When FeSi2 (Cmce) is measured, the smallest direct gap is 0.87 eV (β, 298 K, optical measurements). According to HSE06, beta-FeSi2 has a calculated minimum direct band gap of 1.72 eV.
According to HSE06 with spin-orbit coupling, SrBi2O6 [P-31m] has a difference between the direct and fundamental band gaps (HSE06+SOC) of 0.13 eV and an Eg(HSE06) − Eg(HSE06+SOC) of -0.04 eV.
At the r2SCANh level, ordered CuGa0.25Al0.75S2O8 [C2/m] shows a calculated band-gap energy of 4.01 eV.
At the r²SCAN level, K3SnSe3 [P2_1/c] shows a shear modulus of 10 GPa and a modulus of elasticity of 26 GPa.
At the r2SCANh level, NaCu7Ga8O16 [C2/m] shows a calculated band-gap energy (incl. SOC) of 2.22 eV, a density of 6.07 g/cc and an energy above the convex hull of competing phases of 31 meV/atom.
At the r²SCAN level, a (10-10) slab of Ti2P [P-62m] shows a WF of 3.99 eV.
According to r2SCAN+U, a (20-1) slab of α-CoV2O6 (on: cation) has an adsorption energy E_ads of H2O on a surface metal or metalloid cation of -1.22 eV, an adsorption energy E_ads of NH3 on a surface metal or metalloid cation of -1.46 eV and an adsorption energy difference (H2O minus NH3) at a metal or metalloid cation site of 0.24 eV.
According to RPBE against the same mixture relaxed again, ZrIrZn [Cmcm] (compare: mixture) has a ΔE_RPBE vs. competing-phase mixture of -102 meV/atom.